Si dangling bond (backed by three N) with added S near the interface of SiO2 on Si3N4, in the amorphous Si₃N₄, 2.0 Å away from interface 1 by r2SCAN (remark: one site in one model; shallow levels aren't counted; a lower structure may be missing; the passivant also bonds to other atoms) → thermodynamically stable charge state with EF at the valence band maximum of amorphous Si₃N₄ 1 e, q at EF = E_CBM of amorphous Si₃N₄ -1 e